| Compound | Space group | System | Method | Result | experimental value |
|---|---|---|---|---|---|
| Bi2 O8 Ra3 | R-3m | - | hybrid DFT (HSE06) | calculated band gap 2.74 eV | - |
| YPt2Al | P63/mmc | (11-20) surface | DFT (r2SCAN) | work function 3.92 eV | - |
| Au8 Ba3 | Immm | - | DFT (r2SCAN) | density 11.21 g/cm³; energy above competing phases 24 meV/atom; cohesive energy 3.72 eV/atom; states at Fermi level 0.27 per eV per atom | - |
| Cl18 K2 Nb5 Sb1 Sr1 | P1 | - | hybrid DFT (HSE06) | formation energy -1.58 eV/atom | - |
| Ca2 Pd2 Sn1 | C2/c | - | DFT (r2SCAN) | volume 22.9 Å³/atom | - |
| L12 TiPd3 | - | - | DFT (r2SCAN) | net magnetic moment 0.00 μB/atom | - |
| O4 W1 Zn2 | C2/c | As on the O site | the study of a defect (r2SCAN, against HSE06's band edges) | defect's formation energy in mid-gap, under the growth that favours it 2.25 eV; defect's formation energy in mid-gap on its cheapest site, under the growth that favours it 2.25 eV | - |
| Pt2HfSi | Cmcm | - | DFT (r2SCAN) | formation energy -1.09 eV/atom | - |
| Bi3 Cl1 Mn2 O6 | P2/c | - | r2SCAN+U+rVV10 | net magnetic moment 0.00 μB/atom | - |
| rutile HfO2 | - | - | r2SCAN+rVV10 | bulk modulus 232 GPa | HfO2 (PbCl2 type, Pnma): bulk modulus = 340 GPa |
| Ni2 W1 | Immm | - | revTPSS | net magnetic moment 0.00 μB/atom | - |
| As3 Pd4 Se5 | R3 | neutral vacant Se site, at the Se-rich extreme | DFT (r2SCAN) | formation energy 0.81 eV | - |
| As1 Ca1 Fe1 O5 (100) | C2/c | - | r2SCAN+U | ionization energy 6.45 eV | - |
| Li3 O4 V1 | Pmn21 | - | DFT (r2SCAN) | formation energy -2.56 eV/atom | - |
| Ga1 Sm1 Te2 | R-3m | - | derived from HSE06, and from the study of doping limits (r2SCAN+rVV10, against HSE06's band edges) | span between the two doping limits -0.22 eV | - |
| Ba1 O5 Ti2 | C2 | - | derived from HSE06, and from the study of self-trapping (r2SCAN, with the carrier's self-interaction removed), with any spin-orbit correction | calculated band gap, with any spin-orbit shift, less the depth of the self-trapped electron's level 2.91 eV | - |